crystal & space group & system & functional & remark & result \\
\hline
Si (silicon) & Fd-3m, no. 227 & indium impurity on a silicon site at a pure-edge Lomer dislocation, Burgers vector 1/2⟨110⟩, line along ⟨110⟩, glide plane (001), core structure: 5/7 ring, one defect per 15.4 Å of line & r²SCAN & this method missed its lab check; the crystal between the cell's cores is strongly sheared & Eb to the dislocation (Eb > 0 attractive), EF − E_VBM = 0.21 eV 1.50 eV; Eb to the dislocation (Eb > 0 attractive), EF − E_VBM = 0.54 eV 1.50 eV \\
SiC (silicon carbide) & P6₃mc, no. 186 & C self-interstitial at the C-core basal 30° Shockley partial, 4H polytype, Burgers vector 1/3⟨1-100⟩, line along ⟨11-20⟩, glide plane (0001), core structure: glide set, with its core atoms paired along the line, one defect per 12.3 Å of line & r²SCAN & this method missed its lab check in Si; the core shifts or is rebuilt, so it depends on the defects' spacing & Eb to the dislocation (Eb > 0 attractive), EF − E_VBM = 0.44 eV 4.38 eV; Eb to the dislocation (Eb > 0 attractive), EF − E_VBM = 1.85 eV 4.77 eV \\
GaAs & F-43m & Si on Ga's site at the As core of the 30° Shockley partial, Burgers vector 1/6⟨112⟩, line along ⟨110⟩, glide plane (111), core structure: glide set, with its core atoms paired along the line, one defect per 16.0 Å of line & HSE06 on r2SCAN geometries & the same calculation in r2SCAN missed its lab check in Si; includes the potential of a charged line, which depends on the cell & Eb to the dislocation (Eb > 0 attractive), EF − E_VBM = 0.12 eV 0.08 eV; Eb to the dislocation (Eb > 0 attractive), EF − E_VBM = 0.93 eV 0.57 eV \\